When an O atom (of a hydroxyl; neighbours Ga at 1.89 Å (which has 4 O), In at 2.25 Å (6 O); H at 0.984 Å; 0.98 Å from the defect) at interstitial H (charge -1; as a hydroxyl; nearest metals Ga at 2.5 Å, In at 2.7 Å, In at 2.9 Å, In at 2.9 Å and Zn at 3.0 Å) in InGaZnO₄ in the amorphous state is calculated with r2SCAN meta-GGA (remark: such values missed their lab check; a learned potential made the glass; it may ionize in a larger cell; metals trap two of the electrons, and in HSE06 such forms are almost never as stable as charge +1; includes a lasting rearrangement of the glass), the nuclear quadrupole coupling constant C_Q of ¹⁷O is -6.05 MHz and the quadrupolar asymmetry parameter η_Q is 0.74.